{"formula": "(-111)-oriented monoclinic HfO2 after surface hydroxylation (2.3 × 10¹⁴ terminal and 2.3 × 10¹⁴ bridging OH groups/cm²)", "case": "Hf atom (bonded to 4 N, and to 2 O of the surface) of intact adsorbed Hf(NMe2)4, areal coverage of 0.76 per square nanometer", "xc": "HSE06 ΔSCF on r2SCAN+rVV10 geometries", "remark": "its lab check passed, but had no case like this; its calibration, in a metal, may not carry over; at best metastable, as a reacted form is lower; less sure for a transition metal in a compound", "Hf 4f7/2 BE (vs. E_vac of the adsorbate-free surface, one-point calibration to experiment) [eV]": 20.95}